Ge at the Σ5 (001) twist grain boundary in bcc Mo, one solute atom per 0.99 nm²; PBEsol (remark: only its sign in r2SCAN was checked against measurements); Δ(2γ_int) per solute atom in the Rice-Wang model, solute in the as-cleaved position (negative = embrittling) -0.98 eV
P21/c monoclinic phase of HfO2 with Al dopants at 18.8% of cation sites and charge-neutralizing O vacancies at 4.69% of sites, stress-free, one quasi-random Hf26Al6O61 cell; r2SCAN+rVV10; mean Al charge state from Bader partitioning, positive for electron loss 2.59 e; mean Hf charge state from Bader partitioning, positive for electron loss 2.71 e; mean O charge state from Bader partitioning, positive for electron loss -1.41 e
unsupported c-HfO2(111) film (P-43m, 5 cation layers), with 2 × (O replaced by 2 F) on each face per 44 Å² cell; r2SCAN+rVV10 (remark: not checked against measurements; the film left that phase as it relaxed, and what it became depends on the search; the k-mesh can miss a band edge); IP (average of both sides) 9.41 eV; depth of the conduction band minimum below the vacuum level, averaged over both faces 3.96 eV; calculated E_g (counting any surface states) 5.44 eV
an SnS-type monolayer of GeSe, at +4% strain along the armchair axis with the other axis held, in a form with no polar shift, on the polar form's lattice; r2SCAN+rVV10 (remark: not checked against measurements); relative energy E_rel with the polar configuration as reference 779.17 meV per 4-atom cell
reaction Rh(cod)(Cp)* + O* → Rh(cyclo[CCH2CH2CHCHCH2CH2CH])(Cp)* + OH* on Rh(211), cod: 1,5-cyclooctadiene; r2SCAN+rVV10//rev-vdW-DF2 (remark: this method puts whole depositions too far uphill; the slab's lower magnetic state isn't used); reaction energy at infinite separation of the adsorbed species -1.82 eV
hcp Ru(0001) / C11b WSi2(110) junction, listed from the bottom up, matched at 3:1 surface cells, strained by up to 2%, close-packed rows parallel; r²SCAN (remark: an idealized interface); net charge per unit area of the bottom Ru from Bader analysis -3.7 e/nm²; upper-WSi2 net Bader charge per unit area 3.7 e/nm²
dissociation of adsorbed SiHCl2 into adsorbed SiCl2 and H on the Si/Ti-terminated Ti5Si3(0001) surface; harmonic transition-state theory on RPBE//rev-vdW-DF2 (remark: the program warned about an electronic state); 200 °C forward rate constant, log10(k/s⁻¹) 9.0; 300 °C forward rate constant, log10(k/s⁻¹) 9.7; 400 °C forward rate constant, log10(k/s⁻¹) 10.2
SiH2Cl2 on clean anatase TiO2(101), coverage 0.86 per nm², intact; r2SCAN+rVV10 (remark: not checked against measurements; at best metastable, as a reacted form is lower in r2SCAN+rVV10); E_ad (negative values indicate attraction to the surface) -0.74 eV
Ga2O3 (amorphous), Ga atom (bonded to 4 O; 2.44 Å from the defect) at interstitial H (charge +1; as a hydroxyl; nearest metals Ga at 2.4 Å, Ga at 2.4 Å, Ga at 2.7 Å, Ga at 2.7 Å and Ga at 2.7 Å); LAK on r2SCAN geometries (remark: such values missed their lab check; a learned potential made the glass; the sign means little, as η is near 1); ⁷¹Ga NMR quadrupolar coupling parameter C_Q -9.5 MHz
cation–anion codoped Pca2₁ ZrO2 (Al on 3.12% of cation sites, F on 1.56% of anion sites), stress-free, one quasi-random Zr31AlO63F cell, single domain, axis 1 the long one and 3 along the polarization as counted from fluorite; PBEsol (remark: not checked against measurements); elastic constant C11 342 GPa; elastic constant C22 369 GPa; elastic constant C33 363 GPa; elastic constant C23 125 GPa; elastic constant C13 104 GPa; elastic constant C12 135 GPa
vanadium disilicide [P6222], vanadium self-interstitial; RPBE + dilute-defect thermodynamics (remark: not checked against measurements; a host atom left its site as it relaxed; may not be converged with the cell's size); effective energy of formation of the defect at low temperature, stoichiometric crystal 5.48 eV
monoclinic molybdenum dioxide; r2SCAN+rVV10//rev-vdW-DF2 (remark: not checked against measurements); harmonic formation enthalpy at 298 K relative to solid Mo and gaseous O2 at 1 bar -2.149 eV per atom
Cu adatom on free-standing 1H-WS2 monolayer with a W monovacancy, where it lands; r2SCAN+rVV10; Bader partial charge of copper 0.59 e; Hirshfeld spin population of Cu, N↑ − N↓ 0.04 μ_B; total magnetization 1 μ_B; nearest-neighbour Cu–S distance 2.26 angstrom; nearest-neighbour Cu–W distance 2.95 angstrom
bare TiN(100) slab, dicarbonyl(cyclopentadienyl)cobalt adsorbed, 1.16 nm² cell; rev-vdW-DF2//r2SCAN+rVV10 (remark: not checked against measurements; the adsorbed molecule has a nearly broken bond); ΔE_ads for the molecularly adsorbed state (negative = stable) -1.88 eV
reaction of CH3C(O)OOH with Si(OH)(SiH3)3 in water to give CH3COOH and Si(OH)(SiH3)2(OSiH3), undissociated molecules at 1 mol/L in pure water, no explicit solvent; ωB97M-V/SMD//B3LYP-D4 (remark: checked against only a few measurements); reaction free energy at 25 °C -520.6 kJ mol⁻¹; electronic reaction energy ΔE -527.3 kJ mol⁻¹
gas-phase reaction CdEt2 → CdEt + Et; r2SCAN-D4//PBE0-D3(BJ) (remark: the same calculation in ωB97M-V missed its lab check); enthalpy of bond dissociation at 298 K 199.2 kJ mol⁻¹
rhombohedral germanium telluride, N dopant on a Te site, in the growth that favours it most, with chemical potentials relative to the elements of -1.03 eV for N and -0.08 eV for Te; r2SCAN+rVV10 with HSE06 band edges (remark: not checked against measurements); formation energy E_f of the defect with charge -1 for a Fermi level at the top of the valence band 2.57 eV; defect formation energy at mid-gap 2.21 eV
extra Cd atom in amorphous fluorosilicate glass (SiOF) with 7% F, charge +2, Fermi level at mid-gap, mean over cells' lowest sites; r2SCAN+rVV10 on r2SCAN geometries (remark: not checked against measurements; the glass is a bond-switching model); heat of solution relative to bulk Cd 2.91 eV; insertion energy relative to an isolated Cd atom 1.58 eV
SiH3(NEt2) adsorbed on bare NiAl(110), coverage 1.08 per nm², intact; rev-vdW-DF2 (remark: the same calculation in r2SCAN+rVV10 missed its lab check); E_ad (negative values indicate attraction to the surface) -1.68 eV
bare (0001) face of alpha-phase Al2O3, reaction Al* + CF3COOH(g) → Al(CF3COO)* + H* (on O) at a top Al atom (originally bonded to 3 O), 1.37 nm² cell; ωB97M-V//r2SCAN+rVV10 (remark: not checked against measurements); reaction energy of the ligand's uptake -2.53 eV
polar orthorhombic (Pca21) HfO2 with Ce on 9.38% of the cation sites, stress-free, one quasi-random Hf29Ce3O64 cell, uniform polarization reversal with the polar and spacer layers swapping roles; r²SCAN (remark: not checked against measurements; another path to the same state is lower); polarization switching barrier 52.8 meV per formula unit
an O vacancy near the interface of amorphous HfO2 on amorphous InGaZn4O7, 6.6 Å into the amorphous InGaZn4O7 from interface 2, at a site bonded to 1 Ga + 1 In + 2 Zn, Fermi level at the VBM of amorphous InGaZn4O7, against O2 molecules; HISS (remark: one site in one model; a lower structure may be missing; not checked against measurements); formation energy of the defect with charge q = +2 -2.05 eV
zinc-blende SiGe [F-43m], interstitial Fe, an ordered alloy, charge +1, spin 3/2, about C3v symmetry; PBEsol on HSE06 geometries; sum of Fe atomic spin populations 2.16 electrons; sum of Ge atomic spin populations 0.34 electrons; sum of Si atomic spin populations 0.51 electrons
Cd4Cu7As [Pnnm], r2SCAN structure, axes c < a < b; r2SCAN with spin–orbit coupling + Boltzmann transport with a constant mean free path (remark: not checked against measurements); transverse Lorentz-force magnetoresistance Δρ/ρ (mean over three axes, B × MFP = 100 T nm) 7.1 %; transverse Lorentz-force magnetoresistance Δρ/ρ (mean over three axes, B × MFP = 1000 T nm) 130 %; longitudinal orbital MR (three-axis average, field × mean free path = 100 T nm) 3.1 %; longitudinal orbital MR (three-axis average, field × mean free path = 1000 T nm) 36 %
amorphous In-Ga-Zn oxide (In:Ga:Zn = 3:1:2), In atom (neighbours O at 2.04, 2.08, 2.19 and 2.20 Å; nearest metal Zn at 3.01 Å; 1.9 Å from the defect) with the most spin in its sphere at an O vacancy (charge +1; the missing O was bonded to 4 In; nearest metals In at 1.9 Å, In at 2.2 Å, In at 2.3 Å, In at 2.4 Å and Ga at 3.4 Å); HSE06 on r2SCAN geometries (remark: a learned potential made the glass; it may ionize in a larger cell); l = 0 component of the spin population in the atom's PAW augmentation sphere 0.102 electrons; spin-up minus spin-down p occupancy of the atom's PAW sphere 0.070 electrons; d-projected spin population within the atomic PAW sphere 0.010 electrons
amorphous ternary oxide containing indium and gallium in a mole ratio of 1 to 2, Ga atom (bonded to 4 O; 3.23 Å from the defect) at an O vacancy (charge +2; the missing O was bonded to 4 In; nearest metals In at 2.0 Å, In at 2.2 Å, In at 2.5 Å, Ga at 3.2 Å and In at 3.5 Å); r²SCAN (remark: such values missed their lab check; a learned potential made the glass; includes a lasting rearrangement of the glass); ⁷¹Ga NMR quadrupolar coupling parameter C_Q 3.4 MHz; η (EFG) 0.82
wurtzite AlN doped with 16.7% Y on the cation sites, (0001) film at 0% biaxial strain, one quasi-random Al40Y8N48 cell, single domain; r2SCAN+rVV10; e33^clamped-ion -0.50 C m⁻²; internal-strain contribution to the piezoelectric constant e33 2.29 C m⁻²; clamped-ion elastic constant C33 408 GPa
otherwise H-covered Si(001)-2×1 with rebonded SB steps, reaction Ge2H6(g) → GeH3* + GeH3* (dissociative adsorption) at two neighbouring rebonded atoms at a step's foot (bare Si and bare Si), 4.73 nm² cell; HSE06-D3(BJ)//r2SCAN+rVV10 (remark: r2SCAN+rVV10 missed its lab check on barriers; other bonds change too; the product isn't quite the equation's); reverse barrier height E_b,rev 1.38 eV
bilayer WSe2 (0° twist, halfway between AbA BcB and AbA CaC), under a vertical pressure of 8 GPa, sites lettered from the bottom, anions in capitals; optB86b-vdW (remark: not checked against measurements; sensitive to the choice of valence shells); ΔH relative to AbA BcB 64.83 meV per unit cell; interlayer spacing d (between the facing atomic planes) 2.776 angstrom
aluminum nitride [P63mc], B_Al at the (11-20) prismatic stacking fault, with a shift of 1/2[1-101], charge 0; PBEsol on r2SCAN geometries (remark: not checked against measurements); E_seg at the site nearest the fault plane, negative for binding -0.048 eV; minimum segregation energy among sites near the fault, negative if attractive -0.256 eV
ZnO [P63mc], wurtzite structure, in shear on (0001) along [2-1-10], other stresses relaxed; r²SCAN; Cauchy shear stress at 1.4% shear strain 0.55 GPa; Cauchy shear stress at 3.5% shear strain 1.33 GPa; Cauchy shear stress at 7% shear strain 2.61 GPa; Cauchy shear stress at 10.5% shear strain 3.80 GPa; Cauchy shear stress at 14% shear strain 4.87 GPa; Cauchy shear stress at 17.5% shear strain 5.81 GPa
the aqueous cleavage of the Si-N bond of Si(OSiH3)2(NH2)-NHSiH3 (a cluster model of silicon oxynitride) by acid hydrolysis with H3O⁺, 3 further explicit waters, etchant at 1 mol/L, associative path; PBE0-D3(BJ)/SMD//B3LYP-D4 (remark: this method missed its lab check; ωB97M-V's Si-N barriers are far below those from measured etch rates); activation free energy at 25 °C (largest rise from the reactants or any earlier minimum) 32.8 kJ mol⁻¹; common logarithm of the transition-state theory (TST) rate per bond per second in 1 molar etchant at 25 °C 7.0